crystal & symmetry & method & result \\
\hline
YScCu$_2$As$_4$ & P4mm & DFT (r2SCAN) & imaginary dielectric function ε$_2$ (interband only) at 0.5 eV 31; imaginary dielectric function ε$_2$ (interband only) at 0.75 eV 23; imaginary dielectric function ε$_2$ (interband only) at 1 eV 15; imaginary dielectric function ε$_2$ (interband only) at 1.25 eV 14; imaginary dielectric function ε$_2$ (interband only) at 1.5 eV 17; imaginary dielectric function ε$_2$ (interband only) at 2 eV 14 \\
VCo2B4 & Immm & DFT (r2SCAN) & imaginary dielectric function ε$_2$ (interband only) at 0.5 eV 26; imaginary dielectric function ε$_2$ (interband only) at 0.75 eV 26; imaginary dielectric function ε$_2$ (interband only) at 1 eV 26; imaginary dielectric function ε$_2$ (interband only) at 1.25 eV 28; imaginary dielectric function ε$_2$ (interband only) at 1.5 eV 28; imaginary dielectric function ε$_2$ (interband only) at 2 eV 28 \\
Pd$_9$AuAl$_2$ & P4/mmm & DFT (r2SCAN) & imaginary dielectric function ε$_2$ (interband only) at 0.5 eV 128; imaginary dielectric function ε$_2$ (interband only) at 0.75 eV 74; imaginary dielectric function ε$_2$ (interband only) at 1 eV 42; imaginary dielectric function ε$_2$ (interband only) at 1.25 eV 30; imaginary dielectric function ε$_2$ (interband only) at 1.5 eV 26; imaginary dielectric function ε$_2$ (interband only) at 2 eV 18 \\
Sr$_2$Pt$_4$Ga$_3$Sb & P$\bar{4}$m2 & DFT (r2SCAN) & imaginary dielectric function ε$_2$ (interband only) at 3 eV 7.1; imaginary dielectric function ε$_2$ (interband only) at 5 eV 5.2 \\